When a single Co adatom on Cu(111) with Au in a quarter of its top layer is calculated with r2SCAN+rVV10 (remark: not checked against measurements; the added element's arrangement is assumed), the adatom migration barrier for hopping in the most favorable direction is 0.294 eV.